Calculations on 6H perovskite Ba3Fe2TeO9 with r2SCAN+U yield a density of 6.45 g/cm^3 and a decomposition energy (negative if stable) of 41 meV/atom.

With r2SCAN+rVV10, we obtain for Ba4Ge2Te5Se3 (P1) a density of 5.32 g/cm^3, a decomposition energy (negative if stable) of 14 meV/atom and an E_coh per atom of 4.07 eV/atom.

With r2SCAN+U, we obtain for Tl2Mn3F8 (C2/m) a density of 5.24 g/cm^3 and a decomposition energy (negative if stable) of 56 meV/atom.

Calculations on Sm2Pd4Ga3 (Cmce) with r2SCAN yield a density of 9.44 g/cm^3, a decomposition energy (negative if stable) of 13 meV/atom and a DOS at E_F of 0.57 per eV per atom.